Computed values

TASK on r2SCAN+rVV10 geometries run on Mo-site-doped 2H-MoS2 (P63/mmc) with an atomic ratio Fe/(Mo + Fe) of 4.17% (7.7×10²⁰ cm⁻³), bulk vdW solid, neutral dopant array, undoped-host lattice parameters from r2SCAN+rVV10, site point group mm2, SOC off (remark: not checked against measurements; another form is close in energy, and other methods may prefer it) finished: theoretical centroid of the second-lowest minority-spin impurity band in the band gap, measured from the valence band maximum = 1.07 eV, theoretical onset of the second-lowest minority-spin impurity band within the bandgap above E_VBM = 0.98 eV, theoretical maximum energy of the second-lowest minority-spin in-gap impurity band above the VBM = 1.11 eV, filling of the second-lowest minority-spin impurity band in the gap = 0.0 %, Fe share of the second-lowest minority-spin impurity band in the gap = 52 %, fraction of the second-lowest minority-spin in-gap impurity band localized on the neighbors of Fe = 9.0 %